{"formula": "MgZrIrIn", "sg": "F-43m, #216", "xc": "HISS", "calculated largest spacing between adjacent energy levels near the Fermi level [eV]": 1.275, "calculated electronic gap between occupied and empty levels [eV]": 1.275}
{"formula": "TaPtSe3Te", "sg": "Cm", "case": "sheet, 2 layers", "xc": "rVV10", "calculated energy gap [eV]": 0.00}